DFT results

PW6B95-D3(BJ)//ωB97X-D3(BJ) gives the gas-phase ligand exchange Pt(CH3)3Cp + AlCl3 → Pt(CH3)3Cl + AlCpCl2 (remark: not checked against measurements) a reaction enthalpy at 298 K of 84.3 kJ/mol.
r²SCAN-D4//ωB97X-D3(BJ) gives the gas-phase ligand exchange Ti(N(CH3)2)2Cl2 + Al(CH3)3 → Ti(N(CH3)2)(CH3)Cl2 + Al(N(CH3)2)(CH3)2 (remark: not checked against measurements) a reaction enthalpy at 298 K of 31.2 kJ/mol.
PW6B95-D3(BJ)//ωB97X-D3(BJ) predicts that the gas-phase reaction InCl3 + CH3SH → In(CH3S)Cl2 + HCl has a reaction enthalpy at 298 K of 17.1 kJ/mol.
ωB97M-V//ωB97X-D3(BJ) predicts that the ligand redistribution Si(CH3)4(g) + GeH4(g) → SiH(CH3)3(g) + GeH3CH3(g) (remark: not checked against measurements) has a reaction enthalpy at 298 K of 20.1 kJ/mol, a Gibbs energy of reaction at 100 °C and 1 bar of 9.5 kJ/mol, a Gibbs energy of reaction at 200 °C and 1 bar of 6.8 kJ/mol, a Gibbs energy of reaction at 300 °C and 1 bar of 4.1 kJ/mol and a Gibbs energy of reaction at 400 °C and 1 bar of 1.4 kJ/mol.